Simulation summary

Formula & Case & Theory & Remark & Bond dissociation energy at 0 K [eV] \\
\hline
gas-phase dissociation TiCl2(OMe)2 → TiCl(OMe)2 + Cl & - & PBE0-D3(BJ)//ωB97X-D3(BJ) & not checked against measurements & 4.10 \\
gas-phase dissociation InMe2(NC4H8) → InMe(NC4H8) + CH3 & ligand: pyrrolidino & PBE0-D3(BJ)//ωB97X-D3(BJ) & not checked against measurements & 2.64 \\
gas-phase dissociation TeH(NMe2) → Te(NMe2) + H & - & B2GP-PLYP-D3(BJ)//ωB97X-D3(BJ) & not checked against measurements & 2.41 \\
ZnCl(OH) → ZnCl + OH (gas phase) & - & r2SCAN-D4//ωB97X-D3(BJ) & not checked against measurements & 4.02 \\
the gas-phase dissociation AsCl2(SMe) → AsCl(SMe) + Cl & - & r2SCAN-D4//ωB97X-D3(BJ) & not checked against measurements & 3.18 \\
reaction CFCl$_2$Br(g) → CFCl$_2$(g) + Br(g) & - & CCSD(T)//ωB97X-D3(BJ) & not checked against measurements & 2.51 \\
reaction CuF(NH$_2$)(g) → Cu(NH$_2$)(g) + F(g) & - & B2GP-PLYP-D3(BJ)//ωB97X-D3(BJ) & not checked against measurements; the double hybrid and the other functionals disagree & 3.41 \\
RuBr$_2$(CO)$_4$ → RuBr$_2$(CO)$_3$ + CO (gas phase) & - & r2SCAN-D4//ωB97X-D3(BJ) & not checked against measurements & 1.24 \\
reaction RuS$_3$(g) → RuS$_2$(g) + S(g) & - & r2SCAN-D4//ωB97X-D3(BJ) & not checked against measurements; a ground state's spin is unsure & 4.18 \\
the gas-phase dissociation HfMe(OMe) → Hf(OMe) + CH3 & - & CCSD(T)//ωB97X-D3(BJ) & not checked against measurements & 2.93 \\
gas-phase dissociation Zr(OMe)2 → Zr(OMe) + OCH3 & - & r2SCAN-D4//ωB97X-D3(BJ) & not checked against measurements; a ground state's spin is unsure & 4.87 \\
the gas-phase dissociation GaBr2 → GaBr + Br & - & ωB97M-V//ωB97X-D3(BJ) & not checked against measurements & 1.43 \\
gas-phase dissociation HfCpMe2 → HfCpMe + CH3 & - & r2SCAN-D4//ωB97X-D3(BJ) & not checked against measurements & 3.06 \\
unimolecular gas-phase decomposition of As(NH$_2$) to As + NH$_2$ & - & CCSD(T)//ωB97X-D3(BJ) & not checked against measurements; a ground state's spin is unsure & 2.49 \\
the gas-phase dissociation NEt3 → CH3CH2N(CH2CH2)CH2CH3 + H & parent molecule: triethylamine & CCSD(T)//ωB97X-D3(BJ) & not checked against measurements & 4.28 \\
gas-phase dissociation SiMe(OH) → Si(OH) + CH3 & - & CCSD(T)//ωB97X-D3(BJ) & not checked against measurements & 3.15 \\
reaction TeOCl$_2$(g) → TeOCl(g) + Cl(g) & - & ωB97M-V//ωB97X-D3(BJ) & not checked against measurements & 2.58 \\
reaction NbFCl$_3$(g) → NbFCl$_2$(g) + Cl(g) & - & B2GP-PLYP-D3(BJ)//ωB97X-D3(BJ) & not checked against measurements & 4.09 \\
the gas-phase dissociation SnMe(CF3) → Sn(CF3) + CH3 & - & B2GP-PLYP-D3(BJ)//ωB97X-D3(BJ) & not checked against measurements & 2.37 \\
gas-phase dissociation BF3(SMe2) → BF3 + Me2S & - & B2GP-PLYP-D3(BJ)//ωB97X-D3(BJ) & not checked against measurements & 0.38 \\
gas-phase dissociation HfF(NMe2) → HfF + NMe2 & - & r2SCAN-D4//ωB97X-D3(BJ) & not checked against measurements & 3.68 \\
reaction CF$_3$SH(g) → CF$_2$SH(g) + F(g) & parent molecule: trifluoromethanethiol & r2SCAN-D4//ωB97X-D3(BJ) & not checked against measurements & 5.02 \\
the gas-phase dissociation GeClBr2 → GeClBr + Br & - & r2SCAN-D4//ωB97X-D3(BJ) & not checked against measurements & 1.66 \\
the gas-phase dissociation HfCl3(OtBu) → HfCl3 + OtBu & - & ωB97M-V//ωB97X-D3(BJ) & not checked against measurements & 5.53 \\
gas-phase dissociation WO2(NMe2)2 → WO2(NMe2) + NMe2 & - & r2SCAN-D4//ωB97X-D3(BJ) & not checked against measurements & 3.71 \\
reaction WF$_2$(NH$_2$)(g) → WF(NH$_2$)(g) + F(g) & - & r2SCAN-D4//ωB97X-D3(BJ) & not checked against measurements; a ground state's spin is unsure & 6.16 \\
reaction SnF$_2$Cl(g) → SnFCl(g) + F(g) & - & B2GP-PLYP-D3(BJ)//ωB97X-D3(BJ) & not checked against measurements & 2.65 \\
reaction FeCl(CO)$_4$(g) → Fe(CO)$_4$(g) + Cl(g) & - & ωB97M-V//ωB97X-D3(BJ) & not checked against measurements; a ground state's spin is unsure & 3.24 \\
gas-phase dissociation HfMe2 → HfMe + CH3 & - & B2GP-PLYP-D3(BJ)//ωB97X-D3(BJ) & not checked against measurements; the spin-orbit correction may lower a closed shell slightly too much & 3.02 \\
reaction Mo(O)H$_2$(g) → Mo(O)H(g) + H(g) & - & r2SCAN-D4//ωB97X-D3(BJ) & not checked against measurements & 2.90 \\
the gas-phase dissociation Ta(CF3)Cl4 → Ta(CF3)Cl3 + Cl & - & PBE0-D3(BJ)//ωB97X-D3(BJ) & not checked against measurements & 3.72 \\
the gas-phase dissociation GePhCl3 → GePhCl2 + Cl & - & PBE0-D3(BJ)//ωB97X-D3(BJ) & not checked against measurements & 3.91 \\